Simulation summary

## decomposition of CH$_{3}$CH$_{2}$OH* into CH$_{3}$CHOH* and H* over Ru(0001) with MeCp preadsorbed at 1.9 × 10¹⁴ cm⁻², in-plane cell area 1.59 nm²
r2SCAN+rVV10//rev-vdW-DF2 results
remark: the same calculation in rev-vdW-DF2 missed its lab check on clean surfaces' barriers; the clean surface's cell may differ in width
ΔE$_{TS}$ relative to the clean surface (gas-phase reference for both): 0.42 eV